Simulation summary

Q: What does GFN1-xTB (tight binding) give for Ga3BP4 [P-4m2]?
A: The volume is 19.8 Å³/atom.